Computed values

Task: estimate the GGA-PBEsol result for a niobium substitutional on chromium in Cr-Mn-Al compound CrMnAl (I4mm) (1 in 9).
Answer: electronic density of states near the Fermi level (within about 0.4 eV) 0.641 states/eV per atom

Q: What does r²SCAN give for In4SbTe3 (I4/mmm)?
A: The formation energy from the elements is -0.33 eV atom⁻¹.

Q: What does GAM give for TaO2F (tantalum dioxyfluoride) (Imma)?
A: The calculated largest spacing between adjacent energy levels near the Fermi level is 2.563 eV and the calculated HOMO-LUMO energy gap ΔEHL is 2.563 eV.
Measurements on TaO2F (Pm-3m) find an optical gap of 4.1 eV (powder, diffuse reflectance).

Q: What does HSEsol give for Ga2S2Te (Cc)?
A: The average electron effective mass is 0.26 mₑ.

Q: What does HSE give for a neutral nickel vacancy (site 2 of 3) in Y2Ni4CuAs3 (yttrium nickel copper arsenide) (P-4m2) (30-atom cell, from the pure elements) (remark: doubtful: it includes the strain energy of another functional's geometry)?
A: The defect formation enthalpy ΔHf is 0.79 eV.

Q: What does r²SCAN give for Mg2ZrFeRh4 (P4/mmm)?
A: The lattice constant a is 4.382 Å and the c is 6.236 Å.

Q: What does r²SCAN give for In2AlGa3As4Sb2 (P1)?
A: The mean nearest-neighbour (NN) distance of gallium for a coordination number of 4 is 2.540 Å.

Task: estimate the r²SCAN result for a (110) slab of Sc-Au-Ag compound ScAuAg (I4mm) (9.9 Å film).
Answer: electronic density of states near the Fermi level (within about 0.2 eV) 0.568 states/eV per atom